Calculated properties

Within DFT-r2SCAN, MgCoSn3 [C2/m, no. 12] is found to have a calculated band gap of 0.00 eV.